## Cs₂ThBr₆ (P-3m1, No. 164)
r²SCAN+rVV10 results
abs(CQ) for Th: 385 MHz
position of the highest-frequency peak in the thorium NQR spectrum: 116 MHz
electric field gradient Vzz at Br: 5.95 ×10²¹ V/m²
(Vxx − Vyy)/Vzz at the Br site: 0.57
abs(CQ) for Br: 44.4 MHz
position of the highest-frequency peak in the bromine NQR spectrum: 23.4 MHz

## La₂Pd₂Au (P4/mbm, No. 127)
r²SCAN results
abs(CQ) for Pd: 182 MHz
position of the highest-frequency peak in the palladium NQR spectrum: 52.8 MHz

## CsCrH₄ (C2/m, No. 12)
r²SCAN results
abs(CQ) for Cr: 8.68 MHz
position of the highest-frequency peak in the chromium NQR spectrum: 4.95 MHz

## CrBON (Pmc21)
r²SCAN results
abs(CQ) for B: 1.56 MHz
position of the highest-frequency peak in the boron NQR spectrum: 0.786 MHz
electric field gradient Vzz at O: -8.54 ×10²¹ V/m²
(Vxx − Vyy)/Vzz at the O site: 0.69
abs(CQ) for O: 5.29 MHz
position of the highest-frequency peak in the oxygen NQR spectrum: 1.47 MHz

## Mg2CoRhAs2 (Ibam)
r²SCAN results
abs(CQ) for Co: 13.9 MHz
position of the highest-frequency peak in the cobalt NQR spectrum: 2.98 MHz
electric field gradient Vzz at Rh: -1.28 ×10²¹ V/m²
(Vxx − Vyy)/Vzz at the Rh site: 0.00
electric field gradient Vzz at As: -9.06 ×10²¹ V/m²
(Vxx − Vyy)/Vzz at the As site: 0.19

## TaNb₂ (I4/mmm, No. 139)
r²SCAN results
abs(CQ) for Nb: 3.19 MHz
position of the highest-frequency peak in the niobium NQR spectrum: 0.532 MHz

## Ag3TcBr6Cl2 (C2/m)
r²SCAN+rVV10 results
abs(CQ) for Cl: 28.3 MHz
position of the highest-frequency peak in the chlorine NQR spectrum: 15.1 MHz

## RbInP2Se6 (P-1)
r²SCAN+rVV10 results
abs(CQ) for In: 44.2 MHz
position of the highest-frequency peak in the indium NQR spectrum: 7.06 MHz

## BaMg11Pd (C2/m)
r²SCAN results
abs(CQ) for Pd: 43.3 MHz
position of the highest-frequency peak in the palladium NQR spectrum: 11.5 MHz

## Ti₅In₂Sb (I4/mmm, No. 139)
r²SCAN results
abs(CQ) for Sb: 14.1 MHz
position of the highest-frequency peak in the antimony NQR spectrum: 4.24 MHz

## RbBa₂Ni₂F₁₁ (I4/mmm, No. 139)
r²SCAN+U results
abs(CQ) for Ba: 17.1 MHz
position of the highest-frequency peak in the barium NQR spectrum: 8.57 MHz
electric field gradient Vzz at Ni: -14.0 ×10²¹ V/m²
(Vxx − Vyy)/Vzz at the Ni site: 0.00
abs(CQ) for Ni: 55.0 MHz
position of the highest-frequency peak in the nickel NQR spectrum: 27.5 MHz

## NaCr₃V₂Se₈ (C2/m, No. 12)
r²SCAN results
abs(CQ) for V: 2.19 MHz
position of the highest-frequency peak in the vanadium NQR spectrum: 0.443 MHz

## KSr₂RuO₅ (Immm, No. 71)
r²SCAN results
abs(CQ) for Sr: 32.5 MHz
position of the highest-frequency peak in the strontium NQR spectrum: 5.17 MHz
electric field gradient Vzz at Ru: 8.37 ×10²¹ V/m²
(Vxx − Vyy)/Vzz at the Ru site: 0.33
abs(CQ) for Ru: 93.1 MHz
position of the highest-frequency peak in the ruthenium NQR spectrum: 27.4 MHz

## Ti3Nb2In2 (C2/m)
r²SCAN results
abs(CQ) for In: 96.1 MHz
position of the highest-frequency peak in the indium NQR spectrum: 16.0 MHz

## MgI₂·8H₂O (Cmce, No. 64)
r²SCAN+rVV10 results
abs(CQ) for I: 121 MHz
position of the highest-frequency peak in the iodine NQR spectrum: 36.3 MHz

## SrCuZn (C2/m, No. 12)
r²SCAN results
abs(CQ) for Cu: 20.6 MHz
position of the highest-frequency peak in the copper NQR spectrum: 11.7 MHz
electric field gradient Vzz at Zn: 3.94 ×10²¹ V/m²
(Vxx − Vyy)/Vzz at the Zn site: 0.25
abs(CQ) for Zn: 11.6 MHz
position of the highest-frequency peak in the zinc NQR spectrum: 3.44 MHz